First-principles data

1. cubic AlRu2Mo (Fm-3m), Ta substituting for Mo (Ta_{Mo}), substituted fraction x = 1/8: PET-OMat-S (machine-learned potential) substitution energy -1.71 eV
2. cubic SnZrBa2O6 (Fm-3m), N substituting for O (N_{O}), substituted fraction x = 1/24: DFT-PBEsol (remark: doubtful: it includes the strain energy of another functional's geometry) substitution energy 5.35 eV
3. rhombohedral iron(III) fluoride, Cl substituting for F (Cl_{F}), substituted fraction x = 1/24: DFT-r2SCAN (remark: not the ground state) substitution energy 2.65 eV
4. 1T-hafnium diselenide (P-3m1), Zr substituting for Hf (Zr_{Hf}), substituted fraction x = 1/9: DFT-PBE (remark: doubtful: it includes the strain energy of another functional's geometry) substitution energy 0.06 eV
5. YCI, Lu substituting for Y (Lu_{Y}) in a sheet, substituted fraction x = 1/8: PET-OMat-S (machine-learned potential) substitution energy 0.26 eV
6. trigonal GeSi5C5Sn (P3m1), Al substituting for Si (Al_{Si}) (site 1 of 5), substituted fraction x = 1/20: vdW-DF-C09 (remark: doubtful: it includes the strain energy of another functional's geometry) substitution energy -0.41 eV
7. orthorhombic GeSiO4 (Cmmm), N substituting for O (N_{O}) (next to 2 Ge and 1 Si), substituted fraction x = 1/16: SevenNet-0 (machine-learned potential) substitution energy 4.77 eV
8. orthorhombic Al3Mg5 (Amm2), Pb substituting for Al (Pb_{Al}) (site 2 of 3), substituted fraction x = 1/24: PBE+D3 (remark: doubtful: it includes the strain energy of another functional's geometry) substitution energy 0.11 eV
9. CoNi3Si8 (Cmmm), Au substituting for Ni (site 1 of 2), 1 in 6: DFT-PBEsol substitution energy 2.57 eV
10. Hf3ZrSe8 (P-3m1), I substituting for Se (site 3 of 4), 1 in 24: DFT (LDA) (remark: doubtful: it includes the strain energy of another functional's geometry) substitution energy 0.02 eV
11. β-brass (ZnCu) (Pm-3m), Mg substituting for Zn (Mg_{Zn}), substituted fraction x = 1/16: DFT-PBEsol substitution energy 0.08 eV
12. tetragonal SnSiO4 (P-42_1m), Ge substituting for Sn (Ge_{Sn}), substituted fraction x = 1/4: DFT-PBE (remark: doubtful: it includes the strain energy of another functional's geometry) substitution energy -0.03 eV
13. monoclinic Al2GaInP4 (Pm), Pb substituting for In (Pb_{In}), substituted fraction x = 1/4: revPBE+D3(BJ) (remark: doubtful: it includes the strain energy of another functional's geometry) substitution energy 1.71 eV
14. Cd3Zn3S4Se2 (P3m1), Cl substituting for S (site 1 of 4), 1 in 12: PBE+D3(BJ) (remark: doubtful: it includes the strain energy of another functional's geometry) substitution energy 0.87 eV
15. orthorhombic lead hafnate (Pbam), Al substituting for Pb (Al_{Pb}) (4-fold site), substituted fraction x = 1/8: DFT-PBE (remark: doubtful: it includes the strain energy of another functional's geometry) substitution energy -0.61 eV
16. Si2GeSn (P3m1), Sb substituting for Sn, 1 in 9: rSCAN (remark: doubtful: it includes the strain energy of another functional's geometry) substitution energy 0.49 eV